DFT results

According to r2SCAN+rVV10, melt-quenched amorphous InSiGaWOx (In:Si:Ga:W = 61:21:11:7) (remark: a learned potential made the glass) has a high-frequency dielectric constant of 3.85 and a static relative permittivity of 13.4.
At the r2SCAN+rVV10 level, amorphous Sb25Te38Se37 (remark: a learned potential made the glass; its conductivities tend to be high) shows a κ_min (Cahill-Pohl, 300 K) of 0.24 W m⁻¹ K⁻¹, a κ_min (Cahill-Pohl, high-T limit) of 0.25 W m⁻¹ K⁻¹, a longitudinal sound velocity vl of 2.22 km/s and a transverse sound velocity vt of 1.18 km/s.
According to r2SCAN with HSE06's shift, amorphous Hf70Al16Si8Ba6 oxide (remark: a learned potential made the glass) has a theoretical band gap energy by the Tauc method of 5.653 eV and a real part of the refractive index at 633 nm of 1.976.
According to r²SCAN, amorphous Ti57Cu33B10 (remark: a learned potential made the glass; this method failed its lab check) has a total thermal conductivity at 100 K of 1.82 W m⁻¹ K⁻¹, a total thermal conductivity at 150 K of 2.56 W m⁻¹ K⁻¹, a total thermal conductivity at 200 K of 3.24 W m⁻¹ K⁻¹, a total thermal conductivity at 250 K of 3.89 W m⁻¹ K⁻¹, a total thermal conductivity at 400 K of 5.80 W m⁻¹ K⁻¹ and a total thermal conductivity at 500 K of 7.08 W m⁻¹ K⁻¹.
At the r2SCAN+rVV10 level, melt-quenched amorphous AlYHfOx (Al:Y:Hf = 53:24:23) (remark: a learned potential made the glass) shows a high-frequency dielectric constant of 3.47 and a static relative permittivity of 13.3.
At the r2SCAN+rVV10 level, melt-quenched amorphous Hf-Sc-Si-O-N (cation ratio Hf:Sc:Si = 56:33:11, N/(N+O) = 0.5) (remark: a learned potential made the glass; this method failed its lab check; its conductivities tend to be low) shows a kAF (T = 100 K) of 0.374 W m⁻¹ K⁻¹, a kAF (T = 150 K) of 0.523 W m⁻¹ K⁻¹, a kAF (T = 200 K) of 0.639 W m⁻¹ K⁻¹, a kAF (T = 250 K) of 0.724 W m⁻¹ K⁻¹, a kAF (T = 400 K) of 0.864 W m⁻¹ K⁻¹ and a kAF (T = 500 K) of 0.908 W m⁻¹ K⁻¹.
According to r2SCAN with HSE06's shift, melt-quenched amorphous Si₀.₃₈₉B₀.₆₁₁:H (28 at.% H, 1.985 g/cm3) (remark: a learned potential made the glass; this method failed a lab check: refractive index) has a real part of the refractive index at 633 nm of 3.280.
At the r2SCAN+rVV10 level, melt-quenched amorphous In–Ge–Se (6 at.% In, 23 at.% Ge and 71 at.% Se) (remark: a learned potential made the glass; this method failed its lab check; its conductivities tend to be low) shows a kAF (T = 600 K) of 0.142 W m⁻¹ K⁻¹.
According to r2SCAN+rVV10, melt-quenched amorphous HfNbSiOx (Hf:Nb:Si = 61:34:5) (remark: a learned potential made the glass) has a constant-volume specific heat (harmonic approximation, 500 K) of 0.395 J g⁻¹ K⁻¹ and a constant-volume specific heat (harmonic approximation, 600 K) of 0.410 J g⁻¹ K⁻¹.
According to r2SCAN+rVV10, melt-quenched amorphous TaSiOx (Ta:Si = 73:27) (remark: a learned potential made the glass) has a high-frequency dielectric constant of 3.53 and a static relative permittivity of 12.7.
At the r2SCAN+rVV10 level, melt-quenched amorphous Hf-Al-O-N (cation ratio Hf:Al = 51:49, N/(N+O) = 0.36) (remark: a learned potential made the glass) shows a volumetric mass density of 7.26 g/cc.
At the r2SCAN+rVV10 level, melt-quenched amorphous SnInWOx (Sn:In:W = 60:20:20) (remark: a learned potential made the glass) shows a site-averaged In Born charge of 3.54 e, a site-averaged O Born charge of -2.11 e, a site-averaged Sn Born charge of 4.24 e and a site-averaged W Born charge of 5.93 e.